Computed values

| crystal | space group | system | method | remark | highest zone-center phonon frequency [cm⁻¹] |
|---|---|---|---|---|---|
| Pd2In3 | P-3m1 | -0.8% biaxial strain in the (0001) plane | HSE06 | doubtful: the k-mesh, or the interpolation on it, may be too coarse; without LO-TO splitting | 182 |